Computed values

crystal & space group & theory & lattice thermal conductivity in r2SCAN at 300 K in the best direction [W/(m K)] \\
\hline
BaLa2PdO5 & P4/mbm & r²SCAN & 2.58 \\